gaseous TiCl3(OSiH3), name: trichloro(siloxo)titanium / binary-encounter-Bethe (BEB) theory on G0W0 levels//ωB97X-D3(BJ) (remark: not checked against measurements) / total electron-impact ionization cross section at 100 eV 18.4 Å² / total electron-impact ionization cross section at 200 eV 14.4 Å² / total electron-impact ionization cross section at 500 eV 8.41 Å² / total electron-impact ionization cross section at 1000 eV 5.08 Å²
gaseous CuF, name: copper monofluoride / binary-encounter-Bethe (BEB) theory on G0W0 levels//ωB97X-D3(BJ) (remark: not checked against measurements) / total electron-impact ionization cross section at 100 eV 5.41 Å² / total electron-impact ionization cross section at 200 eV 5.26 Å² / total electron-impact ionization cross section at 500 eV 3.83 Å² / total electron-impact ionization cross section at 1000 eV 2.57 Å²
gaseous W(iPr)F5, name: pentafluoro(isopropyl)tungsten / binary-encounter-Bethe (BEB) theory on G0W0 levels//ωB97X-D3(BJ) (remark: not checked against measurements) / total electron-impact ionization cross section at 100 eV 18.1 Å² / total electron-impact ionization cross section at 200 eV 15.8 Å² / total electron-impact ionization cross section at 500 eV 10.0 Å² / total electron-impact ionization cross section at 1000 eV 6.27 Å²
gaseous ReO3(OMe), name: methoxotrioxorhenium / binary-encounter-Bethe (BEB) theory on G0W0 levels//ωB97X-D3(BJ) (remark: not checked against measurements) / total electron-impact ionization cross section at 100 eV 13.2 Å² / total electron-impact ionization cross section at 200 eV 11.3 Å² / total electron-impact ionization cross section at 500 eV 7.06 Å² / total electron-impact ionization cross section at 1000 eV 4.39 Å²
gaseous TiEtCl3, name: trichloro(ethyl)titanium / binary-encounter-Bethe (BEB) theory on G0W0 levels//ωB97X-D3(BJ) (remark: not checked against measurements) / total electron-impact ionization cross section at 100 eV 18.9 Å² / total electron-impact ionization cross section at 200 eV 14.8 Å² / total electron-impact ionization cross section at 500 eV 8.58 Å² / total electron-impact ionization cross section at 1000 eV 5.17 Å²
gaseous GaMe(OH)2, name: dihydroxo(methyl)gallium / binary-encounter-Bethe (BEB) theory on G0W0 levels//ωB97X-D3(BJ) (remark: not checked against measurements) / total electron-impact ionization cross section at 100 eV 10.1 Å² / total electron-impact ionization cross section at 200 eV 8.58 Å² / total electron-impact ionization cross section at 500 eV 5.46 Å² / total electron-impact ionization cross section at 1000 eV 3.46 Å²
gaseous TaCl4(OEt), name: tetrachloro(ethoxo)tantalum / binary-encounter-Bethe (BEB) theory on G0W0 levels//ωB97X-D3(BJ) (remark: not checked against measurements) / total electron-impact ionization cross section at 100 eV 24.4 Å² / total electron-impact ionization cross section at 200 eV 19.2 Å² / total electron-impact ionization cross section at 500 eV 11.2 Å² / total electron-impact ionization cross section at 1000 eV 6.73 Å²
gaseous SF5Br, name: bromopentafluorosulfur / binary-encounter-Bethe (BEB) theory on G0W0 levels//ωB97X-D3(BJ) (remark: not checked against measurements) / total electron-impact ionization cross section at 100 eV 11.8 Å² / total electron-impact ionization cross section at 200 eV 10.4 Å² / total electron-impact ionization cross section at 500 eV 6.73 Å² / total electron-impact ionization cross section at 1000 eV 4.24 Å²
gaseous ScCl3(thf), name: trichloro(tetrahydrofuran)scandium / binary-encounter-Bethe (BEB) theory on Hartree-Fock orbitals with an ωB97M-V threshold (remark: not checked against measurements) / total electron-impact ionization cross section at 100 eV 22.1 Å² / total electron-impact ionization cross section at 200 eV 17.6 Å² / total electron-impact ionization cross section at 500 eV 10.4 Å² / total electron-impact ionization cross section at 1000 eV 6.29 Å²
gaseous TeOF2, name: difluorooxotellurium / binary-encounter-Bethe (BEB) theory on G0W0 levels//ωB97X-D3(BJ) (remark: not checked against measurements) / total electron-impact ionization cross section at 100 eV 7.79 Å² / total electron-impact ionization cross section at 200 eV 6.77 Å² / total electron-impact ionization cross section at 500 eV 4.29 Å² / total electron-impact ionization cross section at 1000 eV 2.68 Å²
gaseous YCl2I, name: dichloroiodoyttrium / binary-encounter-Bethe (BEB) theory on G0W0 levels//ωB97X-D3(BJ) (remark: not checked against measurements) / total electron-impact ionization cross section at 100 eV 15.5 Å² / total electron-impact ionization cross section at 200 eV 11.6 Å² / total electron-impact ionization cross section at 500 eV 6.54 Å² / total electron-impact ionization cross section at 1000 eV 3.89 Å²
gaseous PH2Br, name: bromophosphine / binary-encounter-Bethe (BEB) theory on G0W0 levels//ωB97X-D3(BJ) (remark: not checked against measurements) / total electron-impact ionization cross section at 100 eV 8.21 Å² / total electron-impact ionization cross section at 200 eV 6.05 Å² / total electron-impact ionization cross section at 500 eV 3.35 Å² / total electron-impact ionization cross section at 1000 eV 1.98 Å²